Simulation summary

AlGaInAs₃, (100) film, approximately 8 Å in thickness, {100}-oriented in the parent tetragonal frame, antimony in place of the outermost arsenic by HSE06@PBE → calculated Eg 0.9 eV